{"compound": "orthorhombic (Pca2_1) Hf0.5Zr0.5O2(001) ferroelectric capacitor with Mo(110) electrodes at zero bias", "system": "8 cation planes thick, ordered alloy, bcc Mo strained to fit the film, abrupt single-domain model, polarization counted from cubic fluorite, with Nb in place of all the outermost cations and 1/2 O added for each outermost cation at its top interface, at the top electrode", "method": "LDA on r2SCAN+rVV10 geometries", "remark": "the same calculation in r2SCAN+rVV10 missed its lab check; includes any change in the interface's bonding", "change in the electron barrier on polarization switching (pointing away from the electrode minus toward it) [eV]": 0.41}
{"compound": "orthorhombic (Pca2_1) HfO2(001) ferroelectric capacitor with B-terminated ZrB2(0001) electrodes at zero bias", "system": "8 cation layers thick, AlB2-type ZrB2 strained to match the film, abrupt interfaces, single domain, polarization referenced to cubic fluorite", "method": "LDA on r2SCAN+rVV10 geometries", "remark": "the same calculation in r2SCAN+rVV10 missed its lab check; includes any change in the interface's bonding", "change in the electron barrier on polarization switching (pointing away from the electrode minus toward it) [eV]": -0.66}
{"compound": "shorted parallel-plate capacitor made of (0001)-oriented WZ GaN and (111)-oriented, titanium-terminated TiN electrodes", "system": "tFE = 8 cation layers, TiN (rock salt) strained to the FE, abrupt interfaces, single domain", "method": "RPBE on r2SCAN+rVV10 geometries", "remark": "the same calculation in r2SCAN+rVV10 missed its lab check; the electrode is strained by up to 6.6%; carriers spilled into the film in r2SCAN+rVV10, so barriers and fields reflect a pinned band edge, not the interface; includes any change in the interface's bonding", "change in the electron barrier on polarization switching (pointing away from the electrode minus toward it) [eV]": -0.67}
{"compound": "orthorhombic (Pca2_1) Hf0.5Zr0.5O2(001) ferroelectric capacitor with W(110) electrodes at zero bias", "system": "8 cation planes thick, ordered alloy, bcc W strained to fit the film, abrupt single-domain model, polarization counted from cubic fluorite, with Y in place of all the outermost cations and 1/2 O removed for each outermost cation at its top interface, at the top electrode", "method": "spin-polarized r2SCAN+rVV10 on geometries relaxed without spin", "remark": "the same calculation in r2SCAN+rVV10 missed its lab check; includes any change in the interface's bonding", "change in the electron barrier on polarization switching (pointing away from the electrode minus toward it) [eV]": 1.61}
{"compound": "a shorted capacitor of polar (Pca21) HfO2 (001) between Rh(111) electrodes", "system": "8 cation planes thick, fcc Rh strained to fit the film, abrupt single-domain model, polarization counted from cubic fluorite", "method": "r2SCAN+rVV10", "remark": "this method missed its lab check; the electrode is strained by up to 5.8%; includes any change in the interface's bonding", "change in the electron barrier on polarization switching (pointing away from the electrode minus toward it) [eV]": -0.40, "change in the electron barrier on polarization switching (pointing away from the electrode minus toward it, scaled to a thick film) [eV]": -0.36, "effective screening length [Å]": -0.029}
{"compound": "shorted MIM structure with TiC(001) plates and a (001)-oriented P4mm BaTiO3 insulator", "system": "17 cation planes thick, ending in TiO2, rock-salt TiC strained to fit the film, abrupt single-domain model", "method": "PBEsol with a finer k-mesh on r2SCAN+rVV10 geometries", "remark": "the same calculation in r2SCAN+rVV10 missed its lab check; the electrode is strained by up to 8.2%; carriers spilled into the film in r2SCAN+rVV10, so barriers and fields reflect a pinned band edge, not the interface; includes any change in the interface's bonding", "change in the electron barrier on polarization switching (pointing away from the electrode minus toward it) [eV]": 0.80}
{"compound": "shorted SrVO3(001)/PbTiO3(001)/SrVO3(001) MFM stack (tetragonal P4mm ferroelectric, VO2 electrode termination)", "system": "17-cation-layer film, PbO termination, SrVO3 (cubic perovskite) strained to the film lattice, abrupt monodomain model", "method": "RPBE on r2SCAN+rVV10 geometries", "remark": "the same calculation in r2SCAN+rVV10 missed its lab check; carriers spilled into the film in r2SCAN+rVV10, so barriers and fields reflect a pinned band edge, not the interface; includes any change in the interface's bonding", "change in the electron barrier on polarization switching (pointing away from the electrode minus toward it) [eV]": 1.01}
{"compound": "orthorhombic (Pca2_1) Hf0.5Zr0.5O2(111) ferroelectric capacitor with Ru(0001) electrodes at zero bias", "system": "6 cation planes thick, ordered alloy, hcp Ru strained to fit the film, abrupt single-domain model, polarization counted from cubic fluorite, with Si in place of all the outermost cations at its top interface, at the bottom electrode", "method": "LDA on r2SCAN+rVV10 geometries", "remark": "the same calculation in r2SCAN+rVV10 missed its lab check; includes any change in the interface's bonding", "change in the electron barrier on polarization switching (pointing away from the electrode minus toward it) [eV]": -0.10}
{"compound": "Pt(001)/P4mm-BaTiO3(001)/Pt(001) junction in short circuit", "system": "17 cation planes thick, ending in BaO, fcc Pt strained to fit the film, abrupt single-domain model", "method": "PBEsol on r2SCAN+rVV10 geometries", "remark": "the same calculation in r2SCAN+rVV10 missed its lab check; includes any change in the interface's bonding", "change in the electron barrier on polarization switching (pointing away from the electrode minus toward it) [eV]": -0.40}
{"compound": "Pt(001)/P4mm-PbTiO3(001)/Pt(001) junction in short circuit", "system": "17 cation planes thick, ending in TiO2, fcc Pt strained to fit the film, abrupt single-domain model, with Nb in place of all the outermost cations at its top interface, at the bottom electrode", "method": "r2SCAN+rVV10", "remark": "this method missed its lab check; includes any change in the interface's bonding", "change in the electron barrier on polarization switching (pointing away from the electrode minus toward it) [eV]": 0.34, "change in the electron barrier on polarization switching (pointing away from the electrode minus toward it, scaled to a thick film) [eV]": 0.34, "effective screening length [Å]": 0.016}
{"compound": "orthorhombic (Pca2_1) ZrO2(001) ferroelectric capacitor with Zr(0001) electrodes at zero bias", "system": "8 cation layers thick, hcp Zr strained to match the film, abrupt interfaces, single domain, polarization relative to cubic fluorite", "method": "LDA on r2SCAN+rVV10 geometries", "remark": "the same calculation in r2SCAN+rVV10 missed its lab check; the electrode is strained by up to 6.2%; an electrode reconstructed; includes any change in the interface's bonding", "change in the electron barrier on polarization switching (pointing away from the electrode minus toward it) [eV]": -0.21}
{"compound": "Rh(001)/P4mm-BaTiO3(001)/Rh(001) junction in short circuit", "system": "17 cation planes thick, ending in BaO, fcc Rh strained to fit the film, abrupt single-domain model", "method": "RPBE on r2SCAN+rVV10 geometries", "remark": "the same calculation in r2SCAN+rVV10 missed its lab check; a band edge may be pinned at the Fermi level; includes any change in the interface's bonding", "change in the electron barrier on polarization switching (pointing away from the electrode minus toward it) [eV]": -0.34}
{"compound": "a shorted capacitor of wurtzite GaN (0001) between Ta-ended TaC(111) electrodes", "system": "8 cation planes thick, rock-salt TaC strained to fit the film, single domain", "method": "PBEsol on r2SCAN+rVV10 geometries", "remark": "the same calculation in r2SCAN+rVV10 missed its lab check; an interface reacted; a band edge is near the Fermi level in r2SCAN+rVV10, so carriers may spill into the film; includes any change in the interface's bonding", "change in the electron barrier on polarization switching (pointing away from the electrode minus toward it) [eV]": 0.38}
{"compound": "shorted SrRuO3(001)/BaTiO3(001)/SrRuO3(001) MFM stack (tetragonal P4mm ferroelectric, RuO2 electrode termination)", "system": "17 cation-containing layers, BaO facing the electrodes, film at -3% equibiaxial strain, cubic SrRuO3 perovskite strained into registry with it, atomically abrupt, monodomain", "method": "r2SCAN+rVV10", "remark": "this method missed its lab check; sensitive to the k-mesh; sensitive to spin; carriers spilled into the film in r2SCAN+rVV10, so barriers and fields reflect a pinned band edge, not the interface; includes any change in the interface's bonding", "change in the electron barrier on polarization switching (pointing away from the electrode minus toward it) [eV]": 1.44, "change in the electron barrier on polarization switching (pointing away from the electrode minus toward it, scaled to a thick film) [eV]": 1.84, "effective screening length [Å]": 0.156}
{"compound": "shorted MIM structure with rhodium-terminated RhAl(001) plates and a (001)-oriented P4mm KNbO3 insulator", "system": "monodomain ferroelectric of 17 cation planes with KO terminations, CsCl-type RhAl epitaxially strained to it, atomically sharp interfaces", "method": "TASK on r2SCAN+rVV10 geometries", "remark": "the same calculation in r2SCAN+rVV10 missed its lab check; the electrode is strained by up to 5.6%; carriers spilled into the film in r2SCAN+rVV10, so barriers and fields reflect a pinned band edge, not the interface; includes any change in the interface's bonding", "change in the electron barrier on polarization switching (pointing away from the electrode minus toward it) [eV]": 1.01}
{"compound": "w-AlN(0001) parallel-plate capacitor (WSi2(110) plates, shorted, V = 0)", "system": "8 cation planes thick, tetragonal WSi2 strained to fit the film, abrupt single-domain model", "method": "RPBE on r2SCAN+rVV10 geometries", "remark": "the same calculation in r2SCAN+rVV10 missed its lab check; an electrode reconstructed; includes any change in the interface's bonding", "change in the electron barrier on polarization switching (pointing away from the electrode minus toward it) [eV]": -0.32}
{"compound": "shorted MIM structure with TiN(001) plates and a (001)-oriented P4mm PbTiO3 insulator", "system": "17 cation planes thick, ending in PbO, rock-salt TiN strained to fit the film, abrupt single-domain model", "method": "RPBE on r2SCAN+rVV10 geometries", "remark": "the same calculation in r2SCAN+rVV10 missed its lab check; the electrode is strained by up to 8.1%; carriers spilled into the film in r2SCAN+rVV10, so barriers and fields reflect a pinned band edge, not the interface; includes any change in the interface's bonding", "change in the electron barrier on polarization switching (pointing away from the electrode minus toward it) [eV]": -0.05}
{"compound": "w-Al0.67Sc0.33N(0001) parallel-plate capacitor (TiN(001) plates, shorted, V = 0)", "system": "tFE = 8 cation layers, ordered alloy (minority-cation zigzag chains), B1-TiN strained to match the FE, single domain, abrupt electrode/FE interfaces", "method": "r2SCAN+rVV10", "remark": "this method missed its lab check; the electrode is strained by up to 5.6%; a band edge is near the Fermi level in r2SCAN+rVV10, so carriers may spill into the film; includes any change in the interface's bonding", "change in the electron barrier on polarization switching (pointing away from the electrode minus toward it) [eV]": 1.04, "change in the electron barrier on polarization switching (pointing away from the electrode minus toward it, scaled to a thick film) [eV]": 1.16, "effective screening length [Å]": 0.048}
{"compound": "a shorted capacitor of polar (Pca21) ZrO2 (001) between Zr-ended ZrN(111) electrodes", "system": "8 cation planes thick, rock-salt ZrN strained to fit the film, abrupt single-domain model, polarization counted from cubic fluorite", "method": "RPBE on r2SCAN+rVV10 geometries", "remark": "the same calculation in r2SCAN+rVV10 missed its lab check; the electrode is strained by up to 6.2%; a band edge is near the Fermi level in r2SCAN+rVV10, so carriers may spill into the film; includes any change in the interface's bonding", "change in the electron barrier on polarization switching (pointing away from the electrode minus toward it) [eV]": 0.31}
{"compound": "a shorted capacitor of wurtzite Al0.67Sc0.33N (0001) between Al(111) electrodes", "system": "8 cation planes thick, ordered alloy with zigzag chains of the rarer cation, fcc Al strained to fit the film, abrupt single-domain model, with 1/3 O added for each outermost cation at its top interface, at the bottom electrode", "method": "LDA on r2SCAN+rVV10 geometries", "remark": "the same calculation in r2SCAN+rVV10 missed its lab check; an electrode reconstructed; includes any change in the interface's bonding", "change in the electron barrier on polarization switching (pointing away from the electrode minus toward it) [eV]": -0.05}
{"compound": "wurtzite AlN(0001) sandwiched between short-circuited Zr-terminated ZrB2(0001) electrodes", "system": "8-cation-layer film, ZrB2 electrodes (AlB2 structure) strained to the film's lattice, monodomain, sharp interfaces", "method": "TASK on r2SCAN+rVV10 geometries", "remark": "the same calculation in r2SCAN+rVV10 missed its lab check; includes any change in the interface's bonding", "change in the electron barrier on polarization switching (pointing away from the electrode minus toward it) [eV]": -2.27}
{"compound": "shorted MIM structure with VN(001) plates and a (001)-oriented P4mm KNbO3 insulator", "system": "17 cation planes thick, ending in NbO2, rock-salt VN strained to fit the film, abrupt single-domain model", "method": "r2SCAN+rVV10", "remark": "this method missed its lab check; sensitive to the k-mesh; carriers spilled into the film in r2SCAN+rVV10, so barriers and fields reflect a pinned band edge, not the interface; includes any change in the interface's bonding", "change in the electron barrier on polarization switching (pointing away from the electrode minus toward it) [eV]": 0.03, "change in the electron barrier on polarization switching (pointing away from the electrode minus toward it, scaled to a thick film) [eV]": 0.03, "effective screening length [Å]": 0.003}
{"compound": "w-Al0.67Sc0.33N(0001) capacitor (Pt(111) electrodes, shorted, V = 0)", "system": "6 cation layers thick, ordered alloy with minority cations in zigzag chains, fcc Pt strained to match the film, abrupt interfaces, single domain", "method": "RPBE on r2SCAN+rVV10 geometries", "remark": "the same calculation in r2SCAN+rVV10 missed its lab check; the film is so thin that its interfaces distort its middle; includes any change in the interface's bonding", "change in the electron barrier on polarization switching (pointing away from the electrode minus toward it) [eV]": -0.20}
{"compound": "orthorhombic (Pca2_1) Hf0.5Zr0.5O2(001) ferroelectric capacitor with Ti-terminated TiN(111) electrodes at zero bias", "system": "8 cation planes thick, ordered alloy, rock-salt TiN strained to fit the film, abrupt single-domain model, polarization counted from cubic fluorite, with 1/2 F added for each outermost cation at its top interface, at the bottom electrode", "method": "PBEsol with a finer k-mesh on r2SCAN+rVV10 geometries", "remark": "the same calculation in r2SCAN+rVV10 missed its lab check; sensitive to spin; includes any change in the interface's bonding", "change in the electron barrier on polarization switching (pointing away from the electrode minus toward it) [eV]": 0.30}